First-principles data

## GeSiO4 [P21], (001) surface, 14.1 Å film
PBE0@PBE results
calculated band-gap energy: 5.6 eV

## ZnAl3C3 [R3m], neutral N interstitial, 28-atom cell, from the pure elements
GGA-PBE results
remark: doubtful: it includes the strain energy of another functional's geometry
energy of formation: -0.2 eV

## Ta2VC3 [C2/m], Pb substituting for Ta, 1 in 10
GGA-PBEsol results
DOS near E_F (about ±0.4 eV): 0.381 states/eV per atom

## dinickel boride (100) surface [I4/mcm, #140], 7.5 Å film
r2SCAN meta-GGA results
γ_surf: 3.0 J/m2